Computed values

When WMoO6 in Pmm2 (+3% uniaxial strain along [100], other dimensions held) is calculated with GGA-PBEsol (remark: doubtful: the gap is so narrow that the bands may be crossed or inverted), the calculated E_gap is 0.1 eV.
When hexagonal Ta3Co3GeSi2 in P-6, hexagonal is calculated with SevenNet-l3i5 (machine-learned potential), the volume is 14 Å^3/atom.
When tetragonal Sr2TiNbO6 in P4/mmm, tetragonal (biaxially strained by +1.5% in the (001) plane) is calculated with MACE-MPA-0 (machine-learned potential), the volume is 13 Å^3/atom.
We ran PET-OMat-S (machine-learned potential) on monoclinic HfTiB2 in P21/m, monoclinic and found that its bulk modulus K is 185 GPa.
When tetragonal Al3As2Sb in I-4m2, tetragonal is calculated with LDA, the calculated direct band gap is 1.273 eV.
When trigonal Ge3Si2C in P3m1, trigonal is calculated with SCAN (remark: doubtful: it includes the strain energy of another functional's geometry), the E_form is 0.4 eV per atom.
When triclinic CaGe2O5 in P-1, triclinic (+1.5% uniaxial deformation along [010]) is calculated with revPBE+D3(BJ), the calculated E_gap is 2.3 eV.
We ran r²SCAN on orthorhombic PbTiO3 in Imma, orthorhombic and found that its E_form is -2.6 eV per atom. Experiment gives PbTiO3 (distorted CaTiO3 type, P4mm) a formation enthalpy of -286.5 kcal/mol (298 K).
When orthorhombic Sc2NbVAl4Sb4 in C222, orthorhombic (biaxially strained by -0.8% in the (010) plane) is calculated with GGA-PBEsol, the density of states within about 0.4 eV of the Fermi energy is 0.540 states/eV per atom, the strain energy is 1.801 meV/atom and the mean biaxial stress (tension positive) is -1.808 GPa.
When a sheet of Ge2BiSb3Te8 (+2.25% biaxial strain in its plane) is calculated with r²SCAN, the strain energy is 7.445 meV/atom and the mean normal membrane stress (tension positive) is 2.356 N/m.
When tetragonal SbSe3 in P4/mmm, tetragonal is calculated with PBE+D3(BJ) (remark: without LO-TO splitting), the highest-frequency Γ mode without LO–TO splitting is 123 cm^-1.
When cubic perovskite AgTaO3 (biaxially strained by -2% in the (001) plane) is calculated with HSE06@PBE, the calculated E_gap is 3.4 eV.
We ran MACE-MPA-0 (machine-learned potential) on monoclinic TiMoSi2 in P21/m, monoclinic (-3.6% uniaxial deformation along [001], cell otherwise fixed) (remark: doubtful: it relaxed to a cell whose proportions differ from the given one's by over 8%) and found that its strain energy is 15.29 meV/atom and its uniaxial stress (tension positive) is -9.770 GPa.
We ran r²SCAN on LiLaTi2O6 in I-42m (at 1.5 GPa) (remark: doubtful) and found that its orientationally averaged effective hole mass (harmonic average) is 2.272 mₑ.
When orthorhombic RuNiGe2 in Pmc21, orthorhombic is calculated with r²SCAN (remark: doubtful: it includes the strain energy of another functional's geometry), the E_form is -0.3 eV per atom.
When hexagonal TaMoN2 in P-6m2, hexagonal is calculated with PET-OMat-S (machine-learned potential), the elastic stiffness constant C44 is 160.9 GPa, the polycrystalline Poisson's ratio ν (Hill average) is 0.279, the longitudinal wave velocity of the polycrystalline aggregate is 7.062 km/s, the polycrystalline shear wave velocity is 3.911 km/s and the ΘD (elastic) is 591.3 K.
When trigonal Ga2NP in P-3m1, trigonal (1.5 GPa) is calculated with rVV10, the density of states within about 0.2 eV of the Fermi energy is 0.257 states/eV per atom.
When rhombohedral Na2MgMn3O8 in R-3m, rhombohedral is calculated with PET-OMat-S (machine-learned potential) (remark: without LO-TO splitting), the highest-frequency Γ mode without LO–TO splitting is 639 cm^-1.
We ran r2SCAN0 on FeAsCl in Pmn21 and found that its calculated direct band gap is 2.610 eV.
When rhombohedral Li4Tl3GaSe8 in R3m, rhombohedral is calculated with GGA-PBEsol (remark: doubtful: it includes the strain energy of another functional's geometry), the E_form is -0.6 eV per atom.
We ran GGA-PBEsol on rhombohedral MgCdTe2 in R3m, rhombohedral and found that its volume is 34 Å^3/atom.
When Hf2S3Te in P3m1 is calculated with PBE+D3(BJ), the E_form is -1.5 eV per atom.
When rhombohedral Hf2Zr2N3 in R3m, rhombohedral (biaxially strained by -0.75% in the (10-10) plane) is calculated with GGA-PBE, the cell length c is 31.68 Å, the theoretical density is 10.21 g/cm3, the average nearest-neighbor distance ⟨dNN⟩ is 2.254 Å, the shortest N nearest-neighbour distance is 2.216 Å, the longest N–neighbour distance in the first coordination sphere is 2.318 Å and the out-of-plane strain ε⊥ for the (10-10) orientation is 0.668 %.
We ran MACE-MPA-0 (machine-learned potential) on orthorhombic NbV2Si6 in C222, orthorhombic (6 GPa) and found that its volume is 13 Å^3/atom.
We ran PBEsol+D3(BJ) on an atomically thin sheet of InGaSSe and found that its ionization potential (IP) is 5.8 eV.
We ran AM05 on orthorhombic SiGe in Pmma, orthorhombic (biaxially strained by -2% in the (010) plane) and found that its strain energy is 9.956 meV/atom and its mean biaxial stress (tension positive) is -3.755 GPa.
When NaMnCl4 in Cmmm is calculated with PW91, the net magnetic moment μ is 0.7 μB per atom.
We ran GGA-PBEsol on RhNiAl2 in P4/mmm (-2.4% biaxial strain in the (001) plane) and found that its lattice parameter a is 2.860 Å, its cell length c is 6.021 Å, its theoretical density is 7.267 g/cm3, its average nearest-neighbor distance ⟨dNN⟩ is 2.503 Å, its shortest Al nearest-neighbour distance is 2.485 Å and its longest Al–neighbour distance in the first coordination sphere is 3.132 Å.
We ran GGA-PBEsol on a sheet of PdNb2S3Se3 and found that its density of states within about 0.2 eV of the Fermi energy is 0.200 states/eV per atom.
When AlInO3 in R3c is calculated with LDA, the orientationally averaged effective hole mass (harmonic average) is 2.536 mₑ, the shear modulus (VRH average) is 108.0 GPa, the Young's modulus E in the Hill approximation is 273.4 GPa, the elastic stiffness constant C11 is 400.8 GPa and the elastic stiffness constant C12 is 167.2 GPa.
When orthorhombic SSeI4 in Cmmm, orthorhombic (1 GPa) is calculated with TPSS, the calculated E_gap is 0.6 eV.
We ran RPBE+D3 on an atomically thin sheet of Sb3GaSe4Te2 (ε_biax = +1.5% in plane) (remark: doubtful) and found that its electron affinity is 4.3 eV.